{"formula": "TiO2", "sg": "P3221", "case": "-0.8% uniaxial strain along [1-100]", "xc": "GLLB-SC", "calculated smallest direct gap [eV]": 5.930, "measured": "unstrained TiO2 (anatase, I41/amd): smallest direct gap 3.5 eV"}